DFT results

1. Si, substitutional Sb (SbSi): a hydrogen-like model (on r2SCAN's band mass) (remark: a hydrogen-like estimate) E_C − E_D (HSE06) 0.03 eV, HSE06-calculated depth ΔE of the deepest defect level from the closer of E_c and E_v 0.03 eV
2. FeZr3N in Cmcm, (023) surface: r2SCAN γ_surf 1.97 J/m²
3. V6O13 in C2: HSE06 maximum atomic magnetic moment μ_max 0.71 μ_B, μ_0M_s 0.00 T, energy by which FM order is favored over the best competing order -6 meV per magnetic atom
4. BiLaOSe2 in P4/nmm: HSE06 computed direct band gap 1.06 eV, computed band gap with SOC 0.47 eV
5. ZrLa2O5 in Pnma: r2SCAN+rVV10 Debye average elastic wave velocity (v_m) 3.41 km/s, fastest elastic wave speed in any crystal direction 6.23 km/s, speed of the slowest acoustic mode in its slowest direction 2.73 km/s, polycrystalline acoustic impedance 33.2 MRayl, minimum lattice thermal conductivity at 300 K (Cahill model) 0.91 W/m-K
6. AlLa2Ge2 in Immm, (121) surface: r2SCAN+rVV10 γ_surf 1.03 J/m²
7. Ag6PdF12 in R-3: r2SCAN G 12 GPa, Young's modulus 34 GPa
8. Sn2InNa in P212121, neutral In vacancy (VIn): r2SCAN+rVV10 vacancy-induced change in total magnetic moment 0.00 μ_B
9. Ta2NiBa3O9 in P-3m1: r2SCAN maximum atomic magnetic moment μ_max 1.69 μ_B, μ_0M_s 0.00 T, energy by which FM order is favored over the best competing order -1 meV per magnetic atom
10. AlFe in P4/mmm, (101) surface: r2SCAN work function φ 4.67 eV
11. spinel Rh2MgO4, neutral O vacancy (VO): r2SCAN vacancy-induced change in total magnetic moment 0.00 μ_B
12. PdNi16Mn15 in Fm-3m: r2SCAN computed bandgap energy 0.00 eV